Computed values

amorphous InGaZnO4, O atom (bonded to 2 In and 1 Ga; 2.70 Å from the defect) at interstitial H (charge +1; as a hydroxyl; nearest metals In at 2.6 Å, Ga at 2.7 Å, Zn at 2.7 Å, Zn at 2.8 Å and Ga at 3.0 Å); HSE06 on r2SCAN geometries (remark: such values missed their lab check; a learned potential made the glass); nuclear quadrupole coupling constant C_Q of ¹⁷O 5.14 MHz